rubidium potassium technetium fluoride RbKTcF<sub>6</sub> (#163)
functional: r2SCAN
formation energy: -2.82 eV/atom

AgBiGe<sub>2</sub>S<sub>6</sub> (#15)
functional: r2SCAN
formation energy: -0.33 eV/atom

KU3O9 (Cmmm)
functional: r2SCAN+U
formation energy: -3.16 eV/atom

Y4SiS3 (I4/mmm)
functional: r2SCAN
formation energy: -2.00 eV/atom

CaCu<sub>3</sub>Mn<sub>3</sub>RuO<sub>12</sub> (#148)
functional: r2SCAN+U
formation energy: -1.63 eV/atom

ordered CsNaPSe<sub>3</sub> (#12)
functional: r2SCAN+rVV10
formation energy: -0.88 eV/atom

lanthanum neptunium chloride LaNpCl<sub>6</sub> (#174)
functional: r2SCAN+rVV10
formation energy: -2.68 eV/atom

Ba<sub>2</sub>PdBi<sub>3</sub> intermetallic (#25)
functional: r2SCAN+rVV10
formation energy: -0.80 eV/atom